{"compound": "amorphous multicomponent oxide with In, Ga and Zn cations in a mole ratio of 2:1:3", "system": "O atom (of a hydroxyl; neighbours Zn at 2.03 Å (which has 4 O), In at 2.16 Å (5 O), In at 2.41 Å (6 O); H at 1.019 Å; 1.02 Å from the defect) at interstitial H (charge +1; as a hydroxyl; nearest metals Zn at 2.4 Å, Zn at 2.4 Å, In at 2.7 Å, In at 2.8 Å and In at 2.8 Å), 1 eV line broadening, absolute energy scale set by the measured peak of ZnO", "method": "LAK with a full core hole on r²SCAN geometries", "remark": "not checked against measurements; a learned potential made the glass", "O K-edge absorption intensity at the top of peak 1 of 2 (as a cross section) [Mb]": 0.83, "oxygen K-edge photoabsorption cross section at peak 2 of 2 [Mb]": 1.49}
{"compound": "amorphous Ga-Zn oxide (Ga:Zn = 1:2)", "system": "mean spectrum of 8 random O atoms, defect-free, quenched sample 2, 1 eV broadening, energy scale calibrated to ZnO's measured peak", "method": "r²SCAN with half a core hole", "remark": "not checked against measurements; a learned potential made the glass", "absorption cross-section at the only O K-edge peak [Mb]": 1.17}
{"compound": "amorphous In-Zn-O with In:Zn = 2:1", "system": "O atom (neighbours In at 2.07 Å (which has 5 O), In at 2.08 Å (6 O), In at 2.14 Å (6 O), Zn at 2.20 Å (5 O)), quenched structure 8, no defects, broadening of 1 eV, energy axis shifted so the ZnO peak matches experiment", "method": "r²SCAN with half a core hole", "remark": "not checked against measurements; a learned potential made the glass", "O K-edge absorption intensity at the top of peak 1 of 3 (as a cross section) [Mb]": 0.94, "oxygen K-edge photoabsorption cross section at peak 2 of 3 [Mb]": 0.91, "O K-edge absorption cross section at the 3rd of 3 peaks [Mb]": 1.06}
{"compound": "amorphous In-Zn-O with In:Zn = 1:2", "system": "O atom (of a hydroxyl; neighbours In at 2.10 Å (which has 6 O), Zn at 2.11 Å (4 O), Zn at 2.43 Å (5 O); H at 0.968 Å; 0.97 Å from the defect) at interstitial H (charge +1; as a hydroxyl; nearest metals Zn at 2.5 Å, In at 2.6 Å, Zn at 2.6 Å, Zn at 2.6 Å and In at 3.0 Å), 1 eV line broadening, absolute energy scale set by the measured peak of ZnO", "method": "LAK with a full core hole on r²SCAN geometries", "remark": "not checked against measurements; a learned potential made the glass; includes a lasting rearrangement of the glass", "O K-edge absorption intensity at the top of peak 1 of 3 (as a cross section) [Mb]": 1.57, "oxygen K-edge photoabsorption cross section at peak 2 of 3 [Mb]": 0.76, "O K-edge absorption cross section at the 3rd of 3 peaks [Mb]": 0.58}
{"compound": "amorphous InGaZnO4 (cooled at 3 K/ps)", "system": "O atom (neighbours Ga at 1.82 Å (which has 4 O), Zn at 1.90 Å (4 O), Zn at 1.94 Å (4 O)), defect-free, quenched sample 7, 1 eV broadening, energy scale calibrated to ZnO's measured peak", "method": "LAK with a full core hole on r²SCAN geometries", "remark": "not checked against measurements; a learned potential made the glass", "O K-edge absorption intensity at the top of peak 1 of 2 (as a cross section) [Mb]": 1.08, "oxygen K-edge photoabsorption cross section at peak 2 of 2 [Mb]": 0.52}
{"compound": "amorphous In-Ga-O with In:Ga = 1:2", "system": "O atom (neighbours Ga at 1.82 Å (which has 4 O), Ga at 1.84 Å (4 O), In at 2.52 Å (6 O)), quenched structure 7, no defects, broadening of 1 eV, energy axis shifted so the ZnO peak matches experiment", "method": "LAK with a full core hole on r²SCAN geometries", "remark": "not checked against measurements; a learned potential made the glass", "O K-edge absorption intensity at the top of peak 1 of 2 (as a cross section) [Mb]": 0.90, "oxygen K-edge photoabsorption cross section at peak 2 of 2 [Mb]": 1.16}
{"compound": "amorphous Ga-Zn oxide (Ga:Zn = 2:1)", "system": "O atom (neighbours Ga at 1.82 Å (which has 4 O), Ga at 1.83 Å (4 O), Zn at 2.01 Å (5 O)), defect-free, quenched sample 7, 1 eV broadening, energy scale calibrated to ZnO's measured peak", "method": "r²SCAN with a full core hole", "remark": "not checked against measurements; a learned potential made the glass", "O K-edge absorption intensity at the top of peak 1 of 4 (as a cross section) [Mb]": 1.07, "oxygen K-edge photoabsorption cross section at peak 2 of 4 [Mb]": 0.82, "O K-edge absorption cross section at the 3rd of 4 peaks [Mb]": 0.75, "O K-edge XAS peak cross-section (peak 4 of 4) [Mb]": 0.40}
{"compound": "amorphous In-Ga oxide (In:Ga = 1:5)", "system": "O atom (neighbours Ga at 1.86 Å (which has 5 O), Ga at 1.89 Å (5 O), Ga at 1.91 Å (4 O)), defect-free, quenched sample 6, 1 eV broadening, energy scale calibrated to ZnO's measured peak", "method": "r²SCAN with a full core hole", "remark": "not checked against measurements; a learned potential made the glass", "O K-edge absorption intensity at the top of peak 1 of 3 (as a cross section) [Mb]": 1.51, "oxygen K-edge photoabsorption cross section at peak 2 of 3 [Mb]": 0.68, "O K-edge absorption cross section at the 3rd of 3 peaks [Mb]": 0.44}
{"compound": "amorphous multicomponent oxide with In, Ga and Zn cations in a mole ratio of 1:1:2", "system": "O atom (of a hydroxyl; neighbours Zn at 1.98 Å (which has 5 O), Zn at 2.05 Å (4 O), In at 2.33 Å (6 O); H at 1.002 Å; 1.0 Å from the defect) at interstitial H (charge +1; as a hydroxyl; nearest metals Zn at 2.2 Å, Zn at 2.4 Å, Zn at 2.5 Å, Ga at 2.5 Å and In at 2.7 Å), 1 eV line broadening, absolute energy scale set by the measured peak of ZnO", "method": "r²SCAN with half a core hole", "remark": "not checked against measurements; a learned potential made the glass", "O K-edge absorption intensity at the top of peak 1 of 2 (as a cross section) [Mb]": 1.00, "oxygen K-edge photoabsorption cross section at peak 2 of 2 [Mb]": 1.24}
{"compound": "amorphous multicomponent oxide with In, Ga and Zn cations in a mole ratio of 2:2:1", "system": "O atom (of a hydroxyl; neighbours Zn at 1.99 Å (which has 4 O), In at 2.12 Å (6 O), In at 2.55 Å (6 O); H at 0.985 Å; 0.98 Å from the defect) at interstitial H (charge +1; as a hydroxyl; nearest metals Zn at 2.5 Å, Zn at 2.7 Å, Ga at 2.8 Å, In at 2.8 Å and In at 2.9 Å), 1 eV line broadening, absolute energy scale set by the measured peak of ZnO", "method": "r²SCAN with half a core hole", "remark": "not checked against measurements; a learned potential made the glass", "O K-edge absorption intensity at the top of peak 1 of 3 (as a cross section) [Mb]": 0.63, "oxygen K-edge photoabsorption cross section at peak 2 of 3 [Mb]": 1.40, "O K-edge absorption cross section at the 3rd of 3 peaks [Mb]": 1.32}
{"compound": "amorphous In-Zn-O with In:Zn = 1:3", "system": "O atom (neighbours Zn at 1.89 Å (which has 3 O), Zn at 2.06 Å (4 O), Zn at 2.06 Å (4 O), In at 2.25 Å (5 O); 1.57 Å from the defect) at an O vacancy (charge +2; the missing O was bonded to 1 In and 3 Zn; nearest metals Zn at 2.1 Å, Zn at 2.1 Å, In at 2.5 Å, Zn at 2.8 Å and In at 3.3 Å), 1 eV line broadening, absolute energy scale set by the measured peak of ZnO", "method": "LAK with a full core hole on r²SCAN geometries", "remark": "not checked against measurements; a learned potential made the glass", "O K-edge absorption intensity at the top of peak 1 of 4 (as a cross section) [Mb]": 1.19, "oxygen K-edge photoabsorption cross section at peak 2 of 4 [Mb]": 0.74, "O K-edge absorption cross section at the 3rd of 4 peaks [Mb]": 0.44, "O K-edge XAS peak cross-section (peak 4 of 4) [Mb]": 0.47}
{"compound": "amorphous multicomponent oxide with In, Ga and Zn cations in a mole ratio of 2:1:2", "system": "O atom (neighbours Ga at 1.91 Å (which has 4 O), Zn at 2.02 Å (4 O), Zn at 2.15 Å (4 O), In at 2.18 Å (5 O); 2.38 Å from the defect) at an O vacancy (charge +2; the missing O was bonded to 1 In, 1 Ga and 2 Zn; nearest metals Ga at 2.1 Å, Zn at 2.4 Å, In at 2.6 Å, Zn at 2.8 Å and In at 3.1 Å), 1 eV line broadening, absolute energy scale set by the measured peak of ZnO", "method": "r²SCAN with a full core hole", "remark": "not checked against measurements; a learned potential made the glass; includes a lasting rearrangement of the glass", "O K-edge absorption intensity at the top of peak 1 of 4 (as a cross section) [Mb]": 1.07, "oxygen K-edge photoabsorption cross section at peak 2 of 4 [Mb]": 0.48, "O K-edge absorption cross section at the 3rd of 4 peaks [Mb]": 0.45, "O K-edge XAS peak cross-section (peak 4 of 4) [Mb]": 0.44}
{"compound": "amorphous In-Zn-O with In:Zn = 1:1", "system": "O atom (neighbours Zn at 1.92 Å (which has 4 O), In at 2.09 Å (6 O), In at 2.13 Å (5 O)), quenched structure 7, no defects, broadening of 1 eV, energy axis shifted so the ZnO peak matches experiment", "method": "r²SCAN with a full core hole", "remark": "not checked against measurements; a learned potential made the glass", "O K-edge absorption intensity at the top of peak 1 of 4 (as a cross section) [Mb]": 0.97, "oxygen K-edge photoabsorption cross section at peak 2 of 4 [Mb]": 0.70, "O K-edge absorption cross section at the 3rd of 4 peaks [Mb]": 0.67, "O K-edge XAS peak cross-section (peak 4 of 4) [Mb]": 0.49}
{"compound": "amorphous multicomponent oxide with In, Ga and Zn cations in a mole ratio of 1:4:1", "system": "O atom (neighbours Ga at 1.88 Å (which has 3 O), Zn at 1.92 Å (4 O), In at 2.09 Å (5 O); 2.92 Å from the defect) at an O vacancy (charge 0; the missing O was bonded to 3 Ga and 1 Zn; nearest metals Ga at 1.4 Å, Ga at 1.8 Å, Ga at 2.4 Å, Zn at 2.5 Å and Ga at 3.7 Å), 1 eV line broadening, absolute energy scale set by the measured peak of ZnO", "method": "r²SCAN with half a core hole", "remark": "not checked against measurements; a learned potential made the glass", "O K-edge absorption intensity at the top of peak 1 of 4 (as a cross section) [Mb]": 0.93, "oxygen K-edge photoabsorption cross section at peak 2 of 4 [Mb]": 0.87, "O K-edge absorption cross section at the 3rd of 4 peaks [Mb]": 0.69, "O K-edge XAS peak cross-section (peak 4 of 4) [Mb]": 0.50}
{"compound": "amorphous multicomponent oxide with In, Ga and Zn cations in a mole ratio of 1:3:2", "system": "O atom (neighbours Ga at 1.88 Å (which has 4 O), Ga at 2.00 Å (4 O), Zn at 2.12 Å (5 O), In at 2.29 Å (5 O)), quenched structure 6, no defects, broadening of 1 eV, energy axis shifted so the ZnO peak matches experiment", "method": "LAK with a full core hole on r²SCAN geometries", "remark": "not checked against measurements; a learned potential made the glass", "O K-edge absorption intensity at the top of peak 1 of 3 (as a cross section) [Mb]": 1.03, "oxygen K-edge photoabsorption cross section at peak 2 of 3 [Mb]": 1.11, "O K-edge absorption cross section at the 3rd of 3 peaks [Mb]": 0.83}
{"compound": "amorphous In-Zn-O with In:Zn = 5:1", "system": "O atom (neighbours Zn at 1.92 Å (which has 4 O), In at 2.05 Å (5 O), In at 2.12 Å (5 O); 2.47 Å from the defect) at an O vacancy (charge +2; the missing O was bonded to 3 In; nearest metals In at 2.2 Å, In at 2.4 Å, In at 2.7 Å, Zn at 2.9 Å and In at 3.4 Å), 1 eV line broadening, absolute energy scale set by the measured peak of ZnO", "method": "LAK with a full core hole on r²SCAN geometries", "remark": "not checked against measurements; a learned potential made the glass", "O K-edge absorption intensity at the top of peak 1 of 3 (as a cross section) [Mb]": 0.81, "oxygen K-edge photoabsorption cross section at peak 2 of 3 [Mb]": 0.53, "O K-edge absorption cross section at the 3rd of 3 peaks [Mb]": 0.52}